With HSE06, we obtain for an As dangling bond backed by one each of Al, Ga and In, with an Cl atom added, near the interface of Al₂O₃ on As-terminated In₀.₅Ga₀.₅As(001) (1.1 Å into the In0.5Ga0.5As from interface 1, the upper As-terminated (001) face of In0.5Ga0.5As against Al2O3) (remark: one site in one model; the site was built around H, so may be tight; a lower structure may be missing; the passivant doesn't stay bonded at the defect; the defect moves or rebonds away from this site; not checked against measurements) an E_pass (vs. Cl₂ molecules, EF at In₀.₅Ga₀.₅As midgap, exothermic if negative) of -1.92 eV and a reaction energy for defect + HCl → passivated defect + 1/2 H₂ (negative if exothermic), Fermi level at midgap of In₀.₅Ga₀.₅As of -0.94 eV.
Calculations on a Ge dangling bond (backed by two Si and one Ge) with added Cl near the interface of SiO2 on relaxed Si0.25Ge0.75(001) (1.4 Å into the Si0.25Ge0.75 from interface 1) with HSE06 (remark: one site in one model; the site was built around H, so may be tight; a lower structure may be missing; not checked against measurements) yield an E_pass (vs. Cl₂ molecules, EF at Si₀.₂₅Ge₀.₇₅ midgap, exothermic if negative) of -1.59 eV and a reaction energy for defect + HCl → passivated defect + 1/2 H₂ (negative if exothermic), Fermi level at midgap of Si₀.₂₅Ge₀.₇₅ of -0.61 eV.
With HSE06, we obtain for a dangling Si bond with mixed Si2O back-bonding and added Cl, near the interface of HfO₂/SiO₂ on Si(001) (0.5 Å into the Si from interface 4, the lower (001) face of Si against SiO2) (remark: one site in one model; the site was built around H, so may be tight; a lower structure may be missing; not checked against measurements) an energy change on passivation, with atoms exchanged with Cl₂ molecules and the Fermi level at the centre of the silicon band gap (negative if energy is released) of -3.04 eV and a HCl passivation energy E_pass with 1/2 H₂ evolved (EF = Ev + Eg/2 of Si, exothermic if negative) of -2.06 eV.
With HSE06, we obtain for a silicon dangling bond with three silicon neighbors after chlorine addition, close to the interface of Si₂N₂O with Si(001) (1.0 Å into the Si from interface 2) (remark: one site in one model; the site was built around H, so may be tight; a lower structure may be missing; not checked against measurements) an energy change on passivation, with atoms exchanged with Cl₂ molecules and the Fermi level at the centre of the silicon band gap (negative if energy is released) of -1.26 eV and a HCl passivation energy E_pass with 1/2 H₂ evolved (EF = Ev + Eg/2 of Si, exothermic if negative) of -0.28 eV.